Compound & Space group & Case & Method & Volume [Å³/atom] \\
\hline
ZnGa$_{6}$SiN$_{8}$ & P$\bar{4}$2m & - & GFN1-xTB (tight binding) & 12.8 \\
ordered CdS$_{0.5}$Se$_{0.5}$ & P$\bar{4}$m2 & +4.5% biaxial strain parallel to (110) & DFT (r2SCAN) & 27.5 \\
AgP$_{3}$O$_{6}$ & P2/m & - & hybrid DFT (HSE06) & 14.6 \\
Zn$_{4}$InGaO$_{7}$ & P6$_{3}$/mmc & -2.4% biaxial strain parallel to (11$\bar{2}$0) & SevenNet-0 (machine-learned potential) & 12.1 \\